Calculated properties

When ZnCo4Fe3 [#166] is calculated with r2SCAN, the formation enthalpy is -0.16 eV/atom.
We ran HSE06+D3 on InNaS2 [#166] and found that its formation enthalpy is -1.10 eV/atom.
When Al3Ru2Ni [#164] is calculated with r2SCAN, the formation enthalpy is -0.78 eV/atom.
We ran r2SCAN on Hf6C5H [#12] and found that its formation enthalpy is -1.02 eV/atom.
We ran r2SCAN on Ir8Ni12FeRe2B6 [#225] and found that its formation enthalpy is -0.21 eV/atom.
When K23InC12N24 [#8] is calculated with B3LYP, the formation enthalpy is -0.50 eV/atom.
When HfY2N3 [#71] is calculated with r2SCAN, the formation enthalpy is -1.96 eV/atom.
When SrCsI3 [#63] is calculated with r2SCAN, the formation enthalpy is -1.92 eV/atom.
When Tl3CdICl4 [C2/m] is calculated with r2SCAN+rVV10, the formation enthalpy is -1.14 eV/atom.
We ran r2SCAN on Ti22N29 [#12] and found that its formation enthalpy is -1.64 eV/atom.
When Zr2GeSeS4 [#160] is calculated with r2SCAN, the formation enthalpy is -1.39 eV/atom.
We ran LDA on RhOs3La2 [#194] and found that its formation enthalpy is -0.18 eV/atom.